compound & symmetry & case & experimental value & method & remark & result \\
\hline
Ac2MgHfTe6 & P21/c & (101) surface & - & r2SCAN+rVV10 & - & surface formation energy 0.55 J m-2 \\
BiSb$_3$O$_6$ & #62 & - & - & r2SCAN & - & mean atomic volume 17.9 Å^3/atom \\
TiAl$_2$Ge(113) slab & #131 & - & - & r2SCAN & - & work function φ 4.07 eV \\
YCu$_3$Ti$_4$O$_{12}$ & #204 & - & - & r2SCAN & the magnetic order is undecided & maximum on-site magnetic moment 0.49 Bohr magnetons; μ$_{0M}$ 0.11 T; Fermi-level spin polarization magnitude 100 %; energy change from FM to the most stable non-FM ordering 2 meV per magnetic atom \\
Pd15ZnBi4 & P4/mmm & interstitial H & - & r2SCAN & - & H binding energy (one added atom) 0.01 eV; ΔV on adding one H atom 2.2 Å^3; change in the cell's net magnetic moment due to a single hydrogen interstitial 0.00 Bohr magnetons \\
Ba$_3$Lu$_4$O$_9$(10$\bar{1}$7) slab & #155 & - & - & r2SCAN & - & surface formation energy 1.09 J m-2 \\
BaTi3O7 & P21/m & - & - & r2SCAN & - & self-trapping energy E$_{ST}$ of a hole 0.64 eV; depth of the hole polaron level 1.75 eV \\
MgHgO$_2$ & #166 & - & - & HSE06 & - & calculated smallest direct gap 3.65 eV \\
ZnNiMnO$_4$ & #91 & - & - & r2SCAN+U & - & modulus of rigidity 74 GPa; Young's modulus E 197 GPa \\
PtGeSb & P213 & - & - & r2SCAN & - & mean atomic volume 20.7 Å^3/atom \\
PX-phase lead titanate & - & - & PbTiO3 (distorted CaTiO3 type, P4mm): formation enthalpy -286.5 kcal/mol (298 K) & r2SCAN & - & ΔH$_f$ -2.54 eV atom⁻¹ \\
V$_7$Mn$_6$Fe$_2$(101) slab & #10 & - & - & r2SCAN & - & surface formation energy 2.43 J m-2 \\
Cs$_2$PdTe$_2$ & #12 & - & - & r2SCAN+rVV10 & - & ΔH$_f$ -0.98 eV atom⁻¹ \\
Mg$_2$MnN$_2$ & #73 & - & - & HSE06 & - & calculated smallest direct gap 2.09 eV \\
Na$_{15}$Mg$_4$Al$_7$Sn$_4$O$_{30}$(11$\bar{1}$) slab & #5 & - & - & r2SCAN & - & surface formation energy 0.94 J m-2 \\
Y$_5$Ag$_2$Sb & #140 & - & - & r2SCAN+rVV10 & - & modulus of rigidity 24 GPa; Young's modulus E 65 GPa \\